Simulation summary

In the lab, BaCl2Ba(OH)2 (phase not stated) shows a formation enthalpy of -1824.4 kJ/mol (298 K). Calculations on BaHOCl in P63mc with r²SCAN yield a formation enthalpy of -2.3 eV per atom.